Computed values

Q: What does r2SCAN meta-GGA give for Ba5B3CN5 (No. 107)?
A: The density is 4.84 g/cm³, the energy above competing phases is 37 meV/atom and the cohesive energy is 5.29 eV/atom.

Q: What does r2SCAN meta-GGA give for PdZr2SnTe2 (No. 115)?
A: The density is 8.00 g/cm³, the energy above competing phases is 172 meV/atom, the cohesive energy is 4.67 eV/atom and the states at Fermi level is 0.51 per eV per atom.